tetragonal Na3MnCl5 (space group I4/mcm, #140) by r2SCAN (remark: doubtful: the cell is unstable against strain in DFT) → elastic constant C11 26.38 GPa, elastic constant C12 12.83 GPa, elastic constant C13 12.97 GPa, elastic constant C33 23.07 GPa, elastic constant C44 -9.94 GPa
trigonal Ni2Ag2In5Bi (space group P3m1, #156) by SevenNet-0 (machine-learned potential) → elastic constant C11 73.29 GPa, elastic constant C12 65.13 GPa, elastic constant C13 47.53 GPa, elastic constant C33 67.03 GPa, elastic constant C44 5.38 GPa
cubic YAgCuZn (space group F-43m, #216) by PET-OMat-S (machine-learned potential) (remark: doubtful: the cell is unstable against strain in DFT) → elastic constant C11 86.28 GPa, elastic constant C12 74.63 GPa, elastic constant C44 -36.40 GPa
KOH (space group R3m) by PBEsol (remark: doubtful: the cell is unstable against strain in DFT) → elastic constant C11 32.90 GPa, elastic constant C12 35.01 GPa, elastic constant C13 14.74 GPa, elastic constant C33 22.88 GPa, elastic constant C44 16.90 GPa
trigonal Sr6IrO (space group P-31m, #162), cell parameters taken from Ba6IrO by PBEsol → elastic constant C11 13.62 GPa, elastic constant C12 2.72 GPa, elastic constant C13 1.72 GPa, elastic constant C33 46.04 GPa, elastic constant C44 2.59 GPa
Mg4In3Ge (space group P4/mmm) by PET-OMat-S (machine-learned potential) → elastic constant C11 41.54 GPa, elastic constant C12 42.26 GPa, elastic constant C13 34.30 GPa, elastic constant C33 58.55 GPa, elastic constant C44 6.12 GPa
cubic Y2Pt6B (space group Fm-3m, #225) by PBEsol (remark: doubtful: the cell is unstable against strain in DFT) → elastic constant C11 230.5 GPa, elastic constant C12 183.1 GPa, elastic constant C44 -66.04 GPa
rhombohedral Mg3Pt2Sn2 (space group R-3m, #166) by PET-OMat-S (machine-learned potential) → elastic constant C11 136.0 GPa, elastic constant C12 119.0 GPa, elastic constant C13 46.34 GPa, elastic constant C33 105.8 GPa, elastic constant C44 12.89 GPa
hexagonal K2Au (space group P6/mmm, #191), cell parameters taken from K2Cu by PET-OMAD-S (machine-learned potential) → elastic constant C11 17.91 GPa, elastic constant C12 18.86 GPa, elastic constant C13 2.81 GPa, elastic constant C33 28.41 GPa, elastic constant C44 7.67 GPa
tetragonal MnFe4Co2Pd (space group I4/mmm, #139) by PBEsol → elastic constant C11 246.2 GPa, elastic constant C12 182.2 GPa, elastic constant C13 171.1 GPa, elastic constant C33 263.8 GPa, elastic constant C44 129.1 GPa, Poisson's ratio (Voigt–Reuss–Hill average) 0.327
Ni (space group Pm-3n) by EAM (force field) (remark: doubtful: the cell is unstable against strain in DFT) → elastic constant C11 382.0 GPa, elastic constant C12 69.60 GPa, elastic constant C44 -1.34 GPa
rhombohedral KInBr3 (space group R-3, #148), cell parameters taken from KInCl3 by PBEsol → elastic constant C11 40.24 GPa, elastic constant C12 47.79 GPa, elastic constant C13 31.27 GPa, elastic constant C33 22.55 GPa, elastic constant C44 -35.28 GPa
cubic Fe7Al (space group Fm-3m, #225) by r2SCAN (remark: doubtful: the cell is unstable against strain in DFT) → elastic constant C11 129.4 GPa, elastic constant C12 182.0 GPa, elastic constant C44 93.59 GPa
tetragonal Lu2NBi (space group P4/nmm, #129) by r2SCAN (remark: doubtful: the cell is unstable against strain in DFT) → elastic constant C11 117.4 GPa, elastic constant C12 141.3 GPa, elastic constant C13 26.46 GPa, elastic constant C33 137.9 GPa, elastic constant C44 24.34 GPa
tetragonal TaLi5Zn4 (space group P4/mmm, #123) by r2SCAN → elastic constant C11 99.16 GPa, elastic constant C12 37.03 GPa, elastic constant C13 35.00 GPa, elastic constant C33 49.53 GPa, elastic constant C44 36.33 GPa
BiWN3 (space group R3c) by r2SCAN (remark: doubtful: the cell is unstable against strain in DFT) → elastic constant C11 313.6 GPa, elastic constant C12 134.6 GPa, elastic constant C13 52.70 GPa, elastic constant C33 180.9 GPa, elastic constant C44 -308.0 GPa
tetragonal SrMoS4 (space group I41/amd, #141) by PET-OMAD-S (machine-learned potential) → elastic constant C11 50.80 GPa, elastic constant C12 10.55 GPa, elastic constant C13 18.14 GPa, elastic constant C33 82.69 GPa, elastic constant C44 8.19 GPa
Ti3GeSi5 (space group I4mm) by SevenNet-l3i5 (machine-learned potential) → elastic constant C11 145.1 GPa, elastic constant C12 157.9 GPa, elastic constant C13 90.91 GPa, elastic constant C33 240.5 GPa, elastic constant C44 74.59 GPa
rhombohedral RbCl3 (space group R-3m, #166) by PET-OMAD-S (machine-learned potential) → elastic constant C11 14.16 GPa, elastic constant C12 10.42 GPa, elastic constant C13 7.92 GPa, elastic constant C33 18.38 GPa, elastic constant C44 0.29 GPa
rhombohedral Sr2ReRhO6 (space group R-3, #148) by CHGNet 0.3.0 (machine-learned potential) → elastic constant C11 175.6 GPa, elastic constant C12 156.0 GPa, elastic constant C13 119.2 GPa, elastic constant C33 188.7 GPa, elastic constant C44 10.43 GPa
rhombohedral CdSn3S3Te (space group R3m, #160) by PET-OMat-S (machine-learned potential) → elastic constant C11 39.54 GPa, elastic constant C12 16.98 GPa, elastic constant C13 7.43 GPa, elastic constant C33 25.68 GPa, elastic constant C44 -1.52 GPa
Ti5Pt4Al (space group P4/mmm) by PBEsol (remark: doubtful: the cell is unstable against strain in DFT) → elastic constant C11 176.1 GPa, elastic constant C12 225.0 GPa, elastic constant C13 138.3 GPa, elastic constant C33 293.1 GPa, elastic constant C44 67.69 GPa
Ni5Ag3In4 (space group P3m1) by MACE-MPA-0 (machine-learned potential) → elastic constant C11 172.3 GPa, elastic constant C12 97.02 GPa, elastic constant C13 70.79 GPa, elastic constant C33 142.7 GPa, elastic constant C44 17.74 GPa
tetragonal CoAl5 (space group P4/mmm, #123), cell parameters taken from AgAl5 by PET-OMat-S (machine-learned potential) → elastic constant C11 94.69 GPa, elastic constant C12 42.74 GPa, elastic constant C13 35.27 GPa, elastic constant C33 73.76 GPa, elastic constant C44 -6.34 GPa